Computed values

slab model of the orthorhombic Pca21 ZrO2 (011) surface (free-standing, 8 cation layers), polarization axis c, -3% applied biaxial strain, adsorbate-free, faces identified by their as-cleaved polarity | r²SCAN+rVV10 (remark: not checked against measurements; the film left that phase as it relaxed, and what it became depends on the search; the k-mesh can miss a band edge) | ionization potential (IP) on the positive-polarization side 5.95 eV | ionization potential (IP) of the negative polar face 5.93 eV | EA of the positively polarized surface 2.06 eV | EA of the negatively polarized surface 2.05 eV | computed band gap (counting any surface states) 3.88 eV